Calculated properties

r2SCAN ΔSCF on r2SCAN+rVV10 geometries predicts that a surface O atom (bonded to 4 Al; level with the adsorbate-free surface's top heavy atom) beside reacted SiI4 (split into I3Si (on Al and O) and I (on Al)) on bare α-Al2O3(0001) (coverage 0.73 per nm²) (remark: its lab check passed, but had no case like this; other products may be lower) has a core-level O 1s binding energy (from the vacuum level of the adsorbate-free surface, calibrated to one measured line) of 536.36 eV, a core-level O 1s binding-energy shift (relative to the substrate's own line) of 1.02 eV, an initial-state part of the O 1s shift (relative to the substrate's own line) of 0.95 eV and a final-state (screening) part of the O 1s shift (relative to the substrate's own line) of 0.07 eV.
HSE06 ΔSCF on r2SCAN+rVV10 geometries predicts that a surface O atom (bonded to Si, and to Si of the adsorbate; 0.1 Å above the adsorbate-free surface's top heavy atom) beside the adsorbed product of the step O-SiMe2(NMe2)* + N2O → O-SiMe(NMe2)(OMe)* + N2 (earlier: SiMe2(NMe2)2 binds at O-H and loses NMe2 as HNMe2) on α-cristobalite SiO2 (101) with silanol number α_OH = 4.9 nm⁻² (single silanols) (0.61 nm⁻² coverage) (remark: its lab check passed, but had no case like this; the product may have lower forms) has a core-level O 1s binding energy (from the vacuum level of the adsorbate-free surface, calibrated to one measured line) of 537.91 eV and a core-level O 1s binding-energy shift (relative to the substrate's own line) of -0.04 eV.